DFT results

formula	symmetry	method	calculated band-gap energy [eV]
monoclinic K3HSe2O8	C2/m	HSE06 hybrid DFT	5.90
tetragonal Cs3MoF8	I-42m	r2SCAN+U+rVV10	3.13
monoclinic LiGaSiSe4	Pc	HSEsol	3.33
cubic HfCuAg2	Fm-3m	r2SCAN meta-GGA	0.00